Simulation summary

ωB97M-V/C-PCM//B3LYP-D4 predicts that Si–O bond cleavage in SiF3-OSi(OH)3 (a cluster model of SiO2) by H2O2 in aqueous solution with the reagent's O–O bond left intact (1 M etchant, 3 more waters treated explicitly, associative channel) (remark: this method missed its lab check) has a ΔG(INT3, adduct) vs. separated reactants at 25 °C of 46.1 kJ/mol, a TS4 free energy referenced to the infinitely separated reactants (Si–O bond rupture and H transfer, 25 °C) of 62.5 kJ/mol and a Gibbs energy ΔG of the post-reactive complex relative to the reactants at infinite separation (25 °C) of 64.6 kJ/mol.
LC-ωPBE-D3(BJ)/SMD//B3LYP-D4 predicts that Al–As bond cleavage in Al(OH)2(H2O)-AsH2 (a cluster model of AlAs) by H3PO4 in aqueous solution (3 extra explicit H2O, [etchant] = 1 M, incoming ligand coordinates to the metal first) (remark: this method missed its lab check; includes the metal's uptake of water; the metal may hold too few waters) has a third-intermediate free energy relative to infinitely separated reactants (non-water ligand added to the metal, bond still intact, T = 25 °C) of -73.9 kJ/mol and a Gibbs energy ΔG of the post-reactive complex relative to the reactants at infinite separation (25 °C) of -111.5 kJ/mol.
PBE0-D3(BJ)/SMD//B3LYP-D4 predicts that the aqueous cleavage of the Si-O bond of SiF3-OZr(OH)3 (a cluster model of a silicate of Zr) by HF2⁻ (3 further explicit waters, etchant at 1 mol/L, associative path) (remark: this method missed its lab check; includes the metal's uptake of water; the metal may hold too few waters; forms with a further bridge, which can be much lower, were left out) has a ΔG(INT3, adduct) vs. separated reactants at 25 °C of -61.4 kJ/mol, a Gibbs free energy of the fourth transition state (Si-O bond cleavage) relative to the separated reactants at 25 °C of -9.8 kJ/mol and a Gibbs energy ΔG of the post-reactive complex relative to the reactants at infinite separation (25 °C) of -27.7 kJ/mol.
ωB97M-V/C-PCM//B3LYP-D4 predicts that the aqueous cleavage of the Ge-O bond of GeF3-OSi(OH)3 (a cluster model of a silicate of Ge) by water (3 further explicit waters, in pure water, associative path) (remark: this method missed its lab check) has a ΔG(INT3, adduct) vs. separated reactants at 25 °C of -32.6 kJ/mol, a ΔG for forming the fourth intermediate, an adduct, from the isolated reactants at 25 °C of -11.6 kJ/mol, a fifth transition-state Gibbs energy relative to separated reactants, Ge–O bond breaking and H transfer at 25 °C of 1.1 kJ/mol and a Gibbs energy ΔG of the post-reactive complex relative to the reactants at infinite separation (25 °C) of -31.7 kJ/mol.
r2SCAN-D4/SMD//B3LYP-D4 gives H2F3⁻-mediated Si–O bond scission in the SiO2 model cluster Si(OH)F2-OSi(OH)3 in water (1 M etchant, 3 more waters treated explicitly, associative channel) (remark: this method missed its lab check) a ΔG(INT3, adduct) vs. separated reactants at 25 °C of -38.9 kJ/mol, a ΔG_TS4 relative to the sum of the isolated reactants (H transfer, T = 25 °C) of -34.9 kJ/mol, a ΔG for forming the fourth intermediate, an adduct, from the isolated reactants at 25 °C of -33.5 kJ/mol, a fifth transition-state Gibbs energy relative to separated reactants, Si–O bond breaking and H transfer at 25 °C of -23.6 kJ/mol and a Gibbs energy ΔG of the post-reactive complex relative to the reactants at infinite separation (25 °C) of -31.2 kJ/mol.
DLPNO-CCSD(T)/CBS//B3LYP-D4 plus ωB97M-V/SMD solvation gives the aqueous oxidation of the Si-H bond of SiH(NH2)2-H (a cluster model of hydrogen-rich nitride or polysilazane) by HO2⁻ (3 further explicit waters, etchant at 1 mol/L, multistep oxidation) (remark: this method missed its lab check) a ΔG(INT3, adduct) vs. separated reactants at 25 °C of -15.4 kJ/mol, a Gibbs energy of the fourth transition state relative to the separated reactants (H-O forms, Si-H breaks, O-O breaks and H transfer, 25 °C) of 42.9 kJ/mol and a Gibbs energy ΔG of the post-reactive complex relative to the reactants at infinite separation (25 °C) of -448.1 kJ/mol.
ωB97M-V/SMD//B3LYP-D4 predicts that HF2⁻-mediated Ta–O bond scission in the Ta2O5 model cluster TaO(OH)2-OTaO(OH)2 in water (3 extra explicit H2O, [etchant] = 1 M, incoming ligand coordinates to the metal first) (remark: this method missed its lab check; includes the metal's uptake of water; the metal may hold too few waters; forms with a further bridge, which can be much lower, were left out) has a third-intermediate free energy relative to infinitely separated reactants (non-water ligand added to the metal, bond still intact, T = 25 °C) of -162.6 kJ/mol, a ΔG_TS4 relative to the sum of the isolated reactants (transfer of 2 H, T = 25 °C) of -104.5 kJ/mol, a ΔG(INT4) vs. separated reactants, bond intact and a new non-water ligand on the metal, 25 °C of -136.5 kJ/mol, a free energy of TS5 (Ta-O bond breaking) at 25 °C with respect to the separated reactants of -93.8 kJ/mol and a Gibbs energy ΔG of the post-reactive complex relative to the reactants at infinite separation (25 °C) of -131.5 kJ/mol.
ωB97M-V/SMD//B3LYP-D4 predicts that Si–N bond cleavage in SiF3-NHSiH3 (silicon nitride cluster model) via acid hydrolysis with aqueous H3O⁺ (1 M etchant, 2 more waters treated explicitly, associative channel) (remark: this method missed its lab check) has a ΔG(INT3, adduct) vs. separated reactants at 25 °C of -6.0 kJ/mol, a TS4 free energy referenced to the infinitely separated reactants (Si–O bond rupture and H transfer, 25 °C) of 31.5 kJ/mol, a ΔG for forming the fourth intermediate, an adduct, from the isolated reactants at 25 °C of 5.0 kJ/mol, a Gibbs energy of the fifth transition state relative to the separated reactants (Si-N breaks and 2 H transfers, 25 °C) of 26.2 kJ/mol and a Gibbs energy ΔG of the post-reactive complex relative to the reactants at infinite separation (25 °C) of -38.7 kJ/mol.
ωB97M-V/C-PCM//B3LYP-D4 predicts that the H2O2-mediated cleavage of the Si-N bond of the silicon nitride cluster model Si(NH2)3-N(SiH3)2 in water, the O-O bond of H2O2 staying intact (1 M etchant, 3 more waters treated explicitly, associative channel) (remark: this method missed its lab check) has a ΔG(INT3, adduct) vs. separated reactants at 25 °C of -5.4 kJ/mol and a Gibbs energy ΔG of the post-reactive complex relative to the reactants at infinite separation (25 °C) of -10.6 kJ/mol.
r2SCAN-D4/SMD//B3LYP-D4 gives the Si–O bond-breaking reaction of SiF3-OSiH3 (SiO2 cluster model) in water with NH2OH as the O-nucleophile (1 M etchant, 3 more waters treated explicitly, associative channel) (remark: this method missed its lab check) a ΔG(INT3, adduct) vs. separated reactants at 25 °C of -15.5 kJ/mol, a ΔG for forming the fourth intermediate, an adduct, from the isolated reactants at 25 °C of 5.1 kJ/mol, a Gibbs free energy at 25 °C of adduct intermediate Int5 referenced to the infinitely separated reactants of 4.5 kJ/mol, a G(TS6, Si-O breaking) − G(separated reactants) at 25 °C of 13.4 kJ/mol and a Gibbs energy ΔG of the post-reactive complex relative to the reactants at infinite separation (25 °C) of -14.0 kJ/mol.